{"compound": "CF adsorbed on bare CoSi2(111), ending in a Si-Co-Si trilayer", "system": "coverage 0.91 per nm², intact", "method": "vdW-DF2", "remark": "not checked against measurements; at best metastable, as a reacted form is lower in r2SCAN+rVV10; a bond of the surface opens", "electronic adsorption energy ΔE_ads, exothermic negative [eV]": -2.97}
{"compound": "Mo self-diffusion along the Σ11 (332)[1-10] symmetric tilt grain boundary in bcc Mo", "method": "RPBE", "remark": "the same calculation in r2SCAN missed its lab check", "vacancy formation energy of Mo [eV]": 1.72, "molybdenum self-interstitial formation energy [eV]": 2.17}
{"compound": "ZrCo6Ge6", "space_group": "P6/mmm", "system": "r2SCAN structure", "method": "PBEsol + Boltzmann transport with a constant mean free path", "remark": "the same calculation in r2SCAN missed its lab check; so anisotropic that a polycrystal's value can lie far from the mean", "apparent carrier density 1/(e·abs(⟨RH⟩)) at 295 K [×10²² cm⁻³]": 2.77, "Hall mobility per nm of mean free path at 295 K [cm²/Vs]": 1.43}
{"compound": "free-standing Hf0.5Zr0.5O2 slab (parent phase: non-polar orthorhombic Pbcn, orientation: (101), cation layers: 5)", "system": "Miller indices referred to a 4.9 × 5.7 × 5.2 Å cell, alternating Hf and Zr planes, clean surface", "method": "r2SCAN+rVV10", "remark": "not checked against measurements; it may have no barrier to the lower form; only metastable", "E_surf (mean of both faces) [J/m²]": 1.86, "ΔE_tot w.r.t. the bulk P21/c phase [meV per cation]": 1082.1, "E_rel with respect to the lowest minimum located for this film [meV per cation]": 12, "absolute value of the vacuum-level discontinuity across the film [eV]": 0.37}
{"compound": "one added water molecule (whole or as two hydroxyls) in amorphous In-Ga oxide (In:Ga = 2:1)", "system": "at a site beside a void where it rests at charge 0 as two hydroxyls, with O bonded to In at 2.12 Å, In at 2.27 Å, In at 2.50 Å, and O bonded to Ga at 1.99 Å, In at 2.12 Å", "method": "DD-PBE0", "remark": "a learned potential made the glass; not checked against measurements, and a related check on crystals missed; one site in one model", "dissociation energy ΔE_diss (intact molecule → two hydroxyls) [eV]": -0.40}
{"compound": "Ru(0001) with its terrace covered by 8.9 F per nm²", "system": "etch step *RuOF2 + *F → RuOF3(g) (the Ru is an adatom, and takes F from the terrace), 1.01 nm² supercell", "method": "r2SCAN+rVV10", "remark": "not checked against measurements; the open-shell product is less sure", "energy of reaction with the products at infinite separation [eV]": 3.47, "product desorption energy [eV]": 4.02}
{"compound": "gaseous InMe2(NHMe)⁺", "system": "doublet, cation of: dimethyl(methylamido)indium", "method": "ωB97X-D3(BJ)", "zero-point energy correction [eV]": 3.375}
{"compound": "wz-AlN:Be,Ti with 8.33% Be and 8.33% Ti as percentages of all cation sites", "system": "stress-free, Al40Be4Ti4N48 SQS supercell, one configuration", "method": "HSE06 hybrid DFT", "remark": "the same calculation in r2SCAN+rVV10 missed its lab check", "electronic dielectric constant in the basal plane": 4.47, "ε∞ (E ∥ c)": 4.77}
{"compound": "isolated Sr⁰–Mo⁰ atom pair", "system": "lowest state identified, spin-unrestricted SCF", "method": "scalar-relativistic CCSD(T)", "remark": "unlike r2SCAN's", "excess of α over β electrons at an interatomic distance of 1 Å": 0.00, "excess of α over β electrons at an interatomic distance of 1.4 Å": 2, "excess of α over β electrons at an interatomic distance of 1.5 Å": 2, "excess of α over β electrons at an interatomic distance of 1.6 Å": 2, "excess of α over β electrons at an interatomic distance of 1.8 Å": 2, "excess of α over β electrons at an interatomic distance of 2.6 Å": 6}
{"compound": "amorphous HfO2 with 6.7×10¹⁴ OH/cm²", "system": "reaction Ru(tmm)(CO)3 → Ru(tmm)(CO)2* + CO (Ru(tmm)(CO)3 = tricarbonyl(trimethylenemethane)ruthenium) at a full inhibitor layer of trimethoxy(propyl)silane (bound by Si(nPr)(OMe)3 + H* → SiC5H13O2* + CH4O; 2.5 per nm²), cell footprint 1.19 nm², gas pressure set to 10 Pa", "method": "transition-state theory on optB88-vdW//r2SCAN+rVV10", "remark": "not checked against measurements; from a constrained structure, not a true saddle; one patch of a glass that a learned potential made; the final products' energy is unknown; with estimated vibrations", "log10 of the site-normalized net reaction rate in s⁻¹ at 150 °C, with competing channels neglected": -53.6, "log10 of the site-normalized net reaction rate in s⁻¹ at 250 °C, with competing channels neglected": -43.4, "log10 of the site-normalized net reaction rate in s⁻¹ at 350 °C, with competing channels neglected": -36.5}
{"compound": "amorphous In-Ga-Zn oxide (In:Ga:Zn = 5:1:6)", "system": "O atom (bonded to 1 In, 1 Ga and 2 Zn; 2.89 Å from the defect) at interstitial H (charge +1; as a hydroxyl; nearest metals Zn at 2.4 Å, Zn at 2.6 Å, In at 2.7 Å, In at 2.9 Å and Zn at 3.0 Å)", "method": "r2SCAN meta-GGA", "remark": "not checked against measurements; a learned potential made the glass; without the cell's charged background, about 0.2 eV higher per unit of positive charge; with the core hole its sign may differ", "initial-state O 1s binding energy relative to the average for oxygen in the defect-free film [eV]": 0.29, "initial-state oxygen 1s core-electron binding energy minus that of the same atom without the defect [eV]": 0.15}
{"compound": "cluster of 6 Sb atoms on the bare (0001) surface of α-Al2O3", "system": "most stable structure located, not reacted with the substrate", "method": "HSE06+D3(BJ)//r2SCAN+rVV10", "remark": "the same calculation in r2SCAN+rVV10 missed its lab check", "island binding energy per atom with respect to well-separated adatoms (> 0 if bound) [eV]": 1.55, "cohesive energy per atom of the adsorbed cluster, including its bonding to the surface, vs. free atoms (positive = bound) [eV]": 2.74, "E_frag (4 + 2 atoms, fragments adsorbed) [eV]": 1.24}
{"compound": "conversion of adsorbed Rh(CH2CHCH2)(CO)2 and adsorbed oxygen into adsorbed Rh(CH2CHCH2)(CO) and adsorbed CO2 on Rh(111)", "method": "r2SCAN+rVV10//rev-vdW-DF2", "remark": "this method puts whole depositions too far uphill; the slab's lower magnetic state isn't used", "ΔE_rxn (species adsorbed separately) [eV]": 1.02}
{"compound": "InGaZnO4 in the amorphous phase", "system": "O atom (bonded to 1 In and 2 Ga; 3.39 Å from the defect) at interstitial H (charge -1; as H on metal; nearest metals In at 1.7 Å, Ga at 1.9 Å, Ga at 2.9 Å, In at 3.4 Å and In at 3.5 Å)", "method": "r2SCAN meta-GGA", "remark": "such values missed their lab check; a learned potential made the glass; usually not the lowest form at this charge", "electric quadrupole coupling constant C_Q of the O-17 nucleus [MHz]": 5.58, "ηQ": 0.69}
{"compound": "Ti(HI)(NH)I2 adsorbed on N/Ti-terminated TiN(100)", "method": "rev-vdW-DF2", "remark": "some starts fell apart, so it may be short-lived", "shortest interfacial Ti–N bond, adsorbate Ti to surface N [Å]": 1.98, "minimum Ti(ads)-Ti(surf) bond distance [Å]": 2.81, "shortest interfacial I–Ti bond, adsorbate I to surface Ti [Å]": 3.00, "shortest interfacial N–Ti bond, adsorbate N to surface Ti [Å]": 2.04, "maximum Ti-I bond length within the adsorbate [Å]": 3.14, "I-H bond length of the adsorbed species [Å]": 1.66}
{"compound": "argutite (germanium dioxide)", "system": "nitrogen substitutional on oxygen neighboring an oxygen-site vacancy (N(O)–V(O)), global-minimum configuration found for each charge state", "method": "DD-r2SCAN", "remark": "not checked against measurements", "P_min (q = -1, EF at VBM), lowest principal value of the elastic dipole tensor Pij (P > 0 for expansion) [eV]": -2.6, "median eigenvalue of Pij for q = -1 and EF = Ev (positive = lattice expansion) [eV]": 6.3, "elastic dipole tensor, max. principal value (q = -1, EF at VBM, > 0 for expansion) [eV]": 10.5}
{"compound": "H-covered Si(001)-2×1", "system": "neutral S atom on Si's site, 2.36 nm² cell", "method": "rev-vdW-DF2//r2SCAN+rVV10", "remark": "r2SCAN+rVV10 missed its lab check", "segregation energy from the ninth to the third atomic layer (between the dimer rows), negative if favourable [eV]": 0.16, "E_seg(9→4), inter-row site, negative = favourable [eV]": 0.06, "segregation energy from the ninth to the fourth atomic layer (under a dimer row), negative if favourable [eV]": 0.04, "ΔE(9→6), negative when favorable [eV]": 0.00, "segregation energy from the ninth atomic layer to the top atomic layer, with that site's H gone to the gas as ½ H2 (negative if favourable) [eV]": -1.08}
{"compound": "gas-phase reaction Ir(Me-amd)(CO)2 → Ir(Me-amd)(CO) + CO", "system": "Me-amd: N,N'-dimethylacetamidinato", "method": "a collision-limit estimate on PBE0-D3(BJ)", "remark": "not checked against measurements", "upper-limit estimate of log10(k∞ / s⁻¹) at T = 200 °C": -13.9, "upper-limit estimate of log10(k∞ / s⁻¹) at T = 300 °C": -8.2, "upper-limit estimate of log10(k∞ / s⁻¹) at T = 400 °C": -4.3}
{"compound": "surface decomposition of AlH2I* to AlHI* + H* on the Al termination of θ-CuAl2(001)", "method": "harmonic transition-state theory on r2SCAN+rVV10//rev-vdW-DF2", "remark": "the same calculation in rev-vdW-DF2 missed its lab check on barriers", "log₁₀ of the forward rate constant kf (s⁻¹) at 200 °C": 7.4, "log₁₀ of the forward rate constant kf (s⁻¹) at 300 °C": 8.4, "log₁₀ of the forward rate constant kf (s⁻¹) at 400 °C": 9.1, "base-10 logarithm of the per-site reverse rate constant in s⁻¹ at 300 °C and unit coverages": 10.2, "log₁₀ of the surface reaction probability per collision from the gas phase at 300 °C": 0.0}
{"compound": "gaseous TaClBr", "system": "name: bromochlorotantalum", "method": "ωB97M-V//ωB97X-D3(BJ)", "remark": "a ground state's spin is unsure", "energy change on structural relaxation of the cation after vertical ionization [eV]": -0.42, "E(anion, optimized) − E(anion, neutral geometry) [eV]": -0.02}
{"compound": "dissociative ionization of gaseous AlCl2(OSiH3) to AlCl2⁺ + SiH3O + 2e⁻ by electron impact", "method": "PBE0-D3(BJ)//ωB97X-D3(BJ)", "remark": "not checked against measurements", "Eth (thermochemical, 0 K) [eV]": 13.35}
{"compound": "CH3CH(CH2)NCHCNC(CH2)CH2(ads) → CH3CH(CH)NCHCNC(CH2)CH2(ads) + H(ads) on the Ni(111) surface", "method": "RPBE//rev-vdW-DF2", "remark": "not checked against measurements", "ΔE_rxn (species adsorbed separately) [eV]": -0.08}
{"compound": "silicon", "system": "platinum at a substitutional site neighboring hydrogen at an interstitial site (Pt(Si)–H(i)), charge 0, spin 1/2, about Cs symmetry, nucleus: Si with 3 Si at 2.35 to 2.37 Å and 1 Pt at 2.38 Å, 2.38 Å from the atom with the most spin", "method": "r2SCAN on HSE06 geometries", "remark": "the isotropic part lacks core polarization", "isotropic hyperfine interaction with the ²⁹Si nucleus [MHz]": 17.7, "axial component b of the ²⁹Si hyperfine tensor (A∥ = a + 2b) [MHz]": -0.46}
{"compound": "hexagonal Mg2Ni", "space_group": "P6222", "system": "r2SCAN structure", "method": "r2SCAN + Boltzmann transport with a constant mean free path", "remark": "not checked against measurements", "[ρ(B) − ρ(0)]/ρ(0) (orbital, B ⊥ J, mean of three axes, Bλ = 100 T nm) [%]": 7.0, "[ρ(B) − ρ(0)]/ρ(0) (orbital, B ⊥ J, mean of three axes, Bλ = 1000 T nm) [%]": 140, "longitudinal orbital MR (three-axis average, field × mean free path = 100 T nm) [%]": 4.0, "longitudinal orbital MR (three-axis average, field × mean free path = 1000 T nm) [%]": 55}